Simulation summary

We ran PBEsol on HSE06 geometries on Sc on Hf's site next to interstitial H in monoclinic HfO2 (space group P21/c) (charge -1, spin 1/2, about C1 symmetry, nucleus: Sc with 7 O at 2.10 to 2.23 Å and 1 H at 2.38 Å, part of the defect, 4.14 Å from the atom with the most spin) (remark: not checked against measurements; this charge is never the stable one) and found that its quadrupole coupling eQVzz/h of ⁴⁵Sc is 5.65 MHz.